1. YZrBi (space group I4/mmm), Pb substituting for Bi, 1 in 10: DFT (r2SCAN) DOS near E_F (about ±0.4 eV) 0.943 states/eV per atom
2. Ge1 Ir1 Mn1 Ti1 (space group F-43m, cubic): PET-OMat-S (machine-learned potential) minimum optical phonon frequency ω_min at the Γ point (imaginary modes negative) 194.7 1/cm